Computed values

1. B2 RuAl (Pm-3m), dilute Ba solute: DFT-r2SCAN (remark: it replaces Al; with a chemical potential of -1.42 eV for the replaced atom) solution enthalpy referenced to the pure solute element 4.69 eV